formula & case & functional & remark & C 1s binding energy (referenced to the vacuum level of the adsorbate-free surface, calibrated to one measured line) [eV] \\
\hline
OH-terminated α-cristobalite SiO$_{2}$(101) bearing 4.9 single Si–OH groups per square nanometer & C atom (in C4H10GaO3; bonded to 3 H and C) of the adsorbed product of the step O-GaEt2* + O3 → O-GaEt(CH2CH2-OOOH)* (earlier: GaEt3 binds at O-H and loses Et as C2H6), coverage 0.61 per nm² & PBEsol ΔSCF on r²SCAN+rVV10 geometries & its lab check passed, but had no case like this; the product may have lower forms & 290.19 \\
bare monoclinic HfO2(-111) & C atom (bonded to 3 H and C) of intact adsorbed EtCOOH, coverage 0.76 per nm² & HSE06 ΔSCF on r²SCAN+rVV10 geometries & its lab check passed, but had no case like this; at best metastable, as a reacted form is lower; a bond of the surface opens & 289.84 \\